Simulation summary

amorphous gallium-zinc oxide (2:1 Ga:Zn), O atom (bonded to 1 Ga and 2 Zn; 3.90 Å from the defect) at interstitial H (charge -1; as H on metal; nearest metals Ga at 1.6 Å, Zn at 1.8 Å, Ga at 3.0 Å, Ga at 3.1 Å and Ga at 3.2 Å) by DFT (r2SCAN) (remark: such values missed their lab check; a learned potential made the glass; usually not the lowest form at this charge; includes a lasting rearrangement of the glass) -> C_Q (e²qQ/h) of ¹⁷O 3.79 MHz, asymmetry ηQ of the quadrupole coupling tensor 0.13
amorphous mixed oxide of indium, gallium and zinc in the atomic proportions 3:2:1, O atom (bonded to 1 In and 2 Ga at 1.83 to 2.27 Å), melt-quench model no. 4, without defects by DFT (r2SCAN) (remark: such values missed their lab check; a learned potential made the glass) -> C_Q (e²qQ/h) of ¹⁷O -5.61 MHz, asymmetry ηQ of the quadrupole coupling tensor 0.69
amorphous indium-gallium oxide (2:1 In:Ga), O atom (bonded to 3 In; 3.87 Å from the defect) at an O vacancy (charge +2; the missing O was bonded to 2 In and 1 Ga; nearest metals Ga at 2.6 Å, In at 2.6 Å, In at 2.8 Å, In at 3.2 Å and In at 3.4 Å) by HSE06 on r2SCAN geometries (remark: such values missed their lab check; a learned potential made the glass; includes a lasting rearrangement of the glass) -> C_Q (e²qQ/h) of ¹⁷O 6.40 MHz
amorphous indium-gallium oxide (1:5 In:Ga), O atom (bonded to 3 Ga; 3.74 Å from the defect) at an O vacancy holding two H (charge +2; as one H on metal and a hydroxyl; the missing O was bonded to 1 In and 2 Ga; nearest metals Ga at 1.8 Å, Ga at 1.9 Å, In at 2.5 Å, Ga at 3.2 Å and Ga at 3.6 Å) by HSE06 on r2SCAN geometries (remark: such values missed their lab check; a learned potential made the glass) -> C_Q (e²qQ/h) of ¹⁷O 5.83 MHz
amorphous In-Ga-Zn oxide (In:Ga:Zn = 1:4:1), O atom (bonded to 2 In and 1 Ga; 2.29 Å from the defect) at interstitial H (charge -1; as a hydroxyl; nearest metals Ga at 2.5 Å, Ga at 2.7 Å, In at 2.7 Å, In at 2.7 Å and Zn at 2.8 Å) by DFT (r2SCAN) (remark: such values missed their lab check; a learned potential made the glass; metals trap two of the electrons, and in HSE06 such forms are almost never as stable as charge +1; includes a lasting rearrangement of the glass) -> C_Q (e²qQ/h) of ¹⁷O 5.66 MHz, asymmetry ηQ of the quadrupole coupling tensor 0.57
amorphous gallium-zinc oxide (5:1 Ga:Zn), O atom (bonded to 3 Ga; 1.56 Å from the defect) at interstitial H (charge +1; as a hydroxyl; nearest metals Ga at 2.4 Å, Zn at 2.5 Å, Zn at 2.5 Å, Ga at 2.6 Å and Ga at 2.8 Å) by DFT (r2SCAN) (remark: such values missed their lab check; a learned potential made the glass; the sign means little, as η is near 1) -> C_Q (e²qQ/h) of ¹⁷O -3.79 MHz, asymmetry ηQ of the quadrupole coupling tensor 0.90
amorphous In-Zn oxide (In:Zn = 2:1), O atom (bonded to 3 In and 1 Zn; 3.17 Å from the defect) at interstitial H (charge +1; as a hydroxyl; nearest metals In at 2.6 Å, Zn at 2.6 Å, In at 2.7 Å, In at 2.7 Å and In at 3.0 Å) by LAK on r2SCAN geometries (remark: such values missed their lab check; a learned potential made the glass; includes a lasting rearrangement of the glass) -> C_Q (e²qQ/h) of ¹⁷O 2.26 MHz
amorphous In-Ga-Zn oxide (In:Ga:Zn = 2:3:1), O atom (bonded to 2 In and 1 Ga; 2.46 Å from the defect) at an O vacancy holding one H (charge -1; as H on metal; the missing O was bonded to 3 In and 1 Ga; nearest metals Ga at 2.0 Å, In at 2.3 Å, In at 2.3 Å, In at 2.4 Å and Ga at 2.8 Å) by DFT (r2SCAN) (remark: such values missed their lab check; a learned potential made the glass; it may ionize in a larger cell; metals trap two of the electrons, and in HSE06 such forms are almost never as stable as charge +1; includes a lasting rearrangement of the glass; the sign means little, as η is near 1) -> C_Q (e²qQ/h) of ¹⁷O 2.26 MHz, asymmetry ηQ of the quadrupole coupling tensor 0.96
amorphous gallium-zinc oxide (1:1 Ga:Zn), O atom (bonded to 2 Ga and 1 Zn; 2.70 Å from the defect) at an O vacancy (charge 0; the missing O was bonded to 2 Ga and 1 Zn; nearest metals Zn at 1.4 Å, Ga at 1.7 Å, Ga at 3.0 Å, Ga at 3.1 Å and Ga at 3.4 Å) by LAK on r2SCAN geometries (remark: such values missed their lab check; a learned potential made the glass) -> C_Q (e²qQ/h) of ¹⁷O 4.05 MHz
amorphous indium-zinc oxide (5:1 In:Zn), O atom (bonded to 3 In and 1 Zn at 2.09 to 2.32 Å), melt-quench model no. 5, without defects by DFT (r2SCAN) (remark: such values missed their lab check; a learned potential made the glass) -> C_Q (e²qQ/h) of ¹⁷O 1.61 MHz, asymmetry ηQ of the quadrupole coupling tensor 0.72
amorphous indium-gallium oxide (1:2 In:Ga), O atom (bonded to 1 In and 2 Ga; 3.40 Å from the defect) at interstitial H (charge -1; as a hydroxyl; nearest metals Ga at 2.3 Å, Ga at 2.5 Å, In at 2.5 Å, Ga at 2.9 Å and In at 3.0 Å) by DFT (r2SCAN) (remark: such values missed their lab check; a learned potential made the glass; metals trap two of the electrons, and in HSE06 such forms are almost never as stable as charge +1; includes a lasting rearrangement of the glass) -> C_Q (e²qQ/h) of ¹⁷O 5.79 MHz, asymmetry ηQ of the quadrupole coupling tensor 0.18